Simulation summary

the reaction Al(CH3)3* → Al(CH3)2* + CH3* on Al/Ir-terminated IrAl(110) precovered with 9.8 F per nm², 1.02 nm² cell by harmonic transition-state theory on optB88-vdW//rev-vdW-DF2 (remark: the same calculation in rev-vdW-DF2 missed its lab check on clean surfaces' barriers; the layer has a lower arrangement that the search missed; the surface itself rearranges; the layer rearranges into a higher form than its reference, and a lower one may exist; the search may have missed a lower arrangement of the layer; may include a further rebuilding of the surface; an earlier saddle may be higher) => log10 of the probability of reaction per impinging gas molecule at 300 °C, provided the layer does not block it 0.0
a-SiC:H (42 at.% H, Si₄₀C₄₄H₆₀), reaction Si-C + HBr → Si-Br + H-C of one molecule with one Si-C bond, at one 1.9 Å bond picked for a low transition state, with the attacked Si bonded to 4 C, and the leaving C to 4 Si at angles of 84°, 104° and 136° to the bond, with the molecule beside it, before it reacts by r²SCAN+rVV10 (remark: the glass is a bond-switching model; the molecule is no longer intact at the start) => Bader effective charge of the Si being attacked 2.77 e, net atomic charge of the leaving C from Bader analysis -2.33 e, atoms-in-molecules (AIM) net charge of the molecule's bromine -0.67 e, QTAIM charge of the transferred H atom 0.19 e
bare β-Ga₂O₃ (010) surface, O atom (bonded to C, and to 2 Ga of the surface) of intact adsorbed HCOOH, coverage 0.73 per nm² by r²SCAN+rVV10 (remark: the surface is metastable, as it has a lower form; at best metastable, as a reacted form is lower; a bond of the surface opens) => r(O-C) 1.41 Å, min. O-Ga bond length (to surface) 1.86 Å, O-Ga bond length to surface (max) 2.26 Å, perpendicular height above the outermost heavy atom of the adsorbate-free substrate 0.1 Å
decomposition of surface-bound CHCCCH to 2 surface-bound CHC fragments on the Rh(100) facet by rev-vdW-DF2 => d(C–C) at the saddle point for the bond being cleaved 1.86 Å, magnitude of the TS imaginary frequency with the slab atoms held fixed 531 cm^-1, Q_ads^TS (Bader, net) -0.65 e, ZPE correction to Ea,fwd -0.07 eV